Simulation summary

- tetragonal SrTiO3 [No. 140], Cr substitutional on Ti (CrTi), charge +1, spin 1/2, about C1 symmetry, nucleus: Ti with 6 O at 1.83 to 2.09 Å, 3.94 Å from the atom with the most spin: HSE06 (remark: not checked against measurements; some of the distortion may be the host's own; the sign means little, as η is near 1) ⁴⁷Ti QCC -3.18 MHz, EFG asymmetry parameter η 0.93
- non-crystalline Si3N4 functionalized with NH2 at 4.3 groups/nm² and NH at 4.3 groups/nm², C atom (bonded to 3 H and N; C-N 1.45 Å; one of 7 alike) of intact adsorbed Zr(NMe2)4, θ = 0.86 nm⁻²: r²SCAN ΔSCF on r²SCAN+rVV10 geometries (remark: not checked against measurements; one small patch, and a learned potential made the glass; the surface is metastable, as it has a lower form; partly dissociated, with a bond stretched by over 18%; a bond of the surface opens) C 1s core-level binding-energy shift relative to C bonded to 3 H and N in gaseous Zr(NMe2)4, averaged over 8 such atoms -0.76 eV, initial-state part of the C 1s shift (relative to C bonded to 3 H and N in gaseous Zr(NMe2)4, a mean over 8 such atoms) 0.14 eV, final-state contribution to the C 1s core-level binding-energy shift relative to C bonded to 3 H and N in gas-phase Zr(NMe2)4, averaged over 8 such atoms -0.90 eV
- elementary step CH3CH(CH3)OH* ⟶ CH3CH(CH3)O* + H* on a Ru(0001) surface precovered with hexafluoroacetylacetonate at 1.3 nm⁻², 1.59 nm² cell, hfac: hexafluoroacetylacetonate: r²SCAN+rVV10//rev-vdW-DF2 (remark: the same calculation in rev-vdW-DF2 missed its lab check on clean surfaces' barriers; the barrier may be too high, as the path starts above the reactants' lowest state; any barrier to entering the layer is left out) apparent activation energy relative to the gas-phase reactant -0.48 eV
- amorphous In-Zn mixed oxide with a molar In-to-Zn ratio of 2:1, O atom (bonded to 2 In and 2 Zn; 3.12 Å from the defect) at an O vacancy (charge +2; the missing O was bonded to 3 In; nearest metals In at 2.3 Å, In at 2.7 Å, In at 2.8 Å, Zn at 2.9 Å and Zn at 3.0 Å): HSE06 on r²SCAN geometries (remark: such values missed their lab check; a learned potential made the glass; includes a lasting rearrangement of the glass) oxygen-17 quadrupolar coupling C_Q -1.64 MHz